Calculated properties

O-precovered Rh(111) (9.9 O per nm²) with adsorbed CHCHCHCHCH (1.01 nm² cell) was studied in rev-vdW-DF2 (remark: the layer rearranges into a higher form than its reference, and a lower one may exist; the search may have missed a lower arrangement of the layer), where its shortest bond from adsorbate C to surface Rh equals 2.02 Å and its longest C-C bond length within the adsorbate equals 1.46 Å.